| formula | case | functional | remark | result |
|---|---|---|---|---|
| α-cristobalite SiO₂(101) surface with 4.9 single silanol groups per nm² | C atom (in C7H19HfN2O; bonded to 3 H and N; 3.1 Å above the adsorbate-free surface's top heavy atom) of the adsorbed product of the step O-Hf(NEtMe)3* + MeOH → O-Hf(NEtMe)2(OMe)* + HNEtMe (earlier: Hf(NEtMe)4 binds at O-H and loses NEtMe as HNEtMe), 0.61 nm⁻² coverage | HSE06 ΔSCF on r2SCAN+rVV10 geometries | not checked against measurements; the product may have lower forms | C 1s binding energy shift vs. C bound to 3 H and N in gaseous TEMAH 0.36 eV |
| clean (-111)-oriented monoclinic HfO₂ surface | C atom (in C5H7O2; bonded to H and 2 C) of reacted acetylacetone (enol) (split into C5H7O2 (on Hf) and H (on O)), 0.76 nm⁻² coverage | HSE06 ΔSCF on r2SCAN+rVV10 geometries | not checked against measurements; other products may be lower | ΔEB(C 1s) relative to gas-phase acacH (C bonded to H and 2 C) -0.60 eV |
| (0001) surface of ruthenium with every fcc hollow occupied by one hydrogen atom | C atom (in C3H2CoNO4; bonded to O and Co; one of 3 alike) of reacted Co(CO)3(NO) (turned into C3HCoNO4 (with H from the slab, on H and Ru)), 0.99 nm⁻² coverage | RPBE ΔSCF on r2SCAN+rVV10 geometries | not checked against measurements; other products may be lower | XPS chemical shift of C 1s vs. C bonded to O and Co in the free Co(CO)₃(NO) molecule, corrected by adding the adsorbate-free surface's work function -2.43 eV |
| diamond cubic Si | C on a lattice site adjacent to Ga on a lattice site, charge -1, atom: C with 3 Si at 1.97 Å and 1 Ga at 2.15 Å, part of the defect | r2SCAN ΔSCF | such values missed their lab check; one k-point can split like atoms by about 0.3 eV | C 1s BE shift referenced to the carbon-on-silicon defect with charge 0 -0.83 eV; C 1s BE shift due to initial-state effects, relative to the C-on-Si defect at q = 0 -0.83 eV; C 1s XPS shift due to final-state effects (referenced to carbon substituting for silicon in the 0 charge state) 0.00 eV |